## HfSiO4 on (001) silicon, Si atom (bonded to 3 O at 1.62 to 1.65 Å and 1 Si at 2.39 Å; 1.2 Å from the defect's centre; 6.1 Å into the amorphous HfSiO4 from the interface) at an O vacancy (charge 0; 5.7 Å into the amorphous HfSiO4 from the interface) in a stack
hybrid DFT (HSE06) results
remark: one small model of the interface
ground-state IAO charge of Si: 1.32 e

## SiO2 on (11-20) 4H-SiC, Si atom (bonded to 3 C at 1.84 to 1.87 Å and 1 O at 1.84 Å; 1.9 Å from the defect's centre; 2.3 Å into the 4H-SiC from the interface) at a C vacancy (charge +2; 2.2 Å into the 4H-SiC from the interface) in a stack
hybrid DFT (HSE06) results
remark: one small model of the interface; atoms move off their sites
ground-state IAO charge of Si: 1.18 e

## ZrO2/SiO2/(001) Si heterostructure, Si atom (bonded to 3 Si at 2.33 to 2.42 Å; 0.0 Å from the defect's centre; 0.7 Å into the Si from the Si/SiO2 interface at the channel's lower face) at a Si dangling bond (backed by three Si) (charge 0; spin moment 1 μB; 0.7 Å into the Si from the Si/SiO2 interface at the channel's lower face) in a stack
hybrid DFT (HSE06) results
remark: one small model of the interface
ground-state IAO charge of Si: -0.05 e

## single-layer MoS2 with an amorphous SiO2 overlayer, Si atom (bonded to 3 O at 1.61 to 1.63 Å and 1 Si at 2.42 Å; 1.4 Å from the defect's centre; 3.5 Å into the amorphous SiO2 from the interface) at an O vacancy (charge 0; 2.7 Å into the amorphous SiO2 from the interface) in a stack
HSE06 on HSE06+D3(BJ) geometries results
remark: one small model of the interface
ground-state IAO charge of Si: 1.45 e

## SiO2 on Si0.75Ge0.25(110) biaxially strained to the Si lattice constant, Si atom (bonded to 4 O at 1.59 to 1.63 Å; 3.4 Å from the defect's centre; 2.5 Å into the amorphous SiO2 from the interface) at interstitial H (charge -1; 0.1 Å into the Si0.75Ge0.25 from the interface) in a stack
hybrid DFT (HSE06) results
remark: one small model of the interface
ground-state IAO charge of Si: 1.81 e

## GaN/Si3N4 heterostructure formed on the polar surfaces of GaN, Si atom (bonded to 4 N at 1.70 to 1.89 Å; 2.8 Å from the defect's centre; 2.2 Å into the amorphous Si3N4 from the interface at the Ga face (0001) of GaN) at an N dangling bond (backed by two Si) (charge 0; spin moment 1 μB; 3.3 Å into the amorphous Si3N4 from the interface at the Ga face (0001) of GaN) in a stack
hybrid DFT (HSE06) results
remark: one small model of the interface
ground-state IAO charge of Si: 1.48 e

## SiO2 on Si0.5Ge0.5(001) biaxially strained to the Si lattice constant, Si atom (bonded to 3 O at 1.63 to 1.66 Å and 1 Si at 2.56 Å; 1.4 Å from the defect's centre; 3.2 Å into the amorphous SiO2 from the interface) at an O vacancy (charge 0; 2.2 Å into the amorphous SiO2 from the interface) in a stack
hybrid DFT (HSE06) results
remark: one small model of the interface; the alloy is an ordered stand-in
ground-state IAO charge of Si: 1.40 e

## monoclinic-phase (001) HfO2 on top of a-SiO2, Si atom (bonded to 4 O at 1.57 to 1.88 Å; 1.7 Å from the defect's centre; 3.8 Å into the amorphous SiO2 from the interface) at an O vacancy (charge +2; 4.6 Å into the amorphous SiO2 from the interface) in a stack
hybrid DFT (HSE06) results
remark: one small model of the interface
ground-state IAO charge of Si: 1.85 e

## SiO2 on (001) silicon, Si atom (bonded to 1 O at 1.69 Å and 3 Si at 2.35 to 2.36 Å; 1.7 Å from the defect's centre; 0.7 Å into the Si from the interface) at a regular Si-Si bond with added F (charge -1; 0.3 Å into the amorphous SiO2 from the interface) in a stack
hybrid DFT (HSE06) results
remark: one small model of the interface; the passivant doesn't stay bonded at the defect
ground-state IAO charge of Si: 0.47 e

## Si3N4 on (001) silicon, Si atom (bonded to 3 Si at 2.33 to 2.38 Å; 2.3 Å from the defect's centre; 2.6 Å into the Si from the interface) at interstitial H (charge -1; 1.0 Å into the Si from the interface) in a stack
hybrid DFT (HSE06) results
remark: one small model of the interface
ground-state IAO charge of Si: -0.31 e

## amorphous SiO2 with an orthorhombic Hf0.5Zr0.5O2(100) overlayer, Si atom (bonded to 4 O at 1.58 to 1.69 Å; 6.6 Å from the defect's centre; 0.9 Å into the amorphous SiO2 from the interface) at an O vacancy with added H (charge +3; 1.4 Å into the amorphous SiO2 from the interface) in a stack
hybrid DFT (HSE06) results
remark: one small model of the interface; the alloy is an ordered stand-in; includes a wider rearrangement of the stack; atoms move off their sites; the passivant doesn't stay bonded at the defect
ground-state IAO charge of Si: 1.77 e